Simulation summary

Cl on O's site in amorphous In-Zn oxide (In:Zn = 5:1), charge +1, as a chloride ion, with Cl bonded to In at 2.45 Å, In at 2.59 Å, In at 2.83 Å by r2SCAN (remark: a learned potential made the glass) -> highest defect-mode frequency in the harmonic, fixed-host approximation 291 cm-1, Bader charge on that Cl atom -0.63 e
HfSi2 (hafnium silicide) [Cmcm], off-center N_Si, 4c Si position, closest atom Si at 2.58 Å by PBEsol (remark: not checked against measurements) -> ΔEf relative to the most stable N site (Hf-rich limit set by E_f = 0 for a native defect) 0.85 eV, ΔEf relative to the most stable N site (Si-rich limit set by E_f = 0 for a native defect) 2.35 eV, defect formation energy relative to the lowest-energy N site, with chemical potentials halfway between their extremes 1.02 eV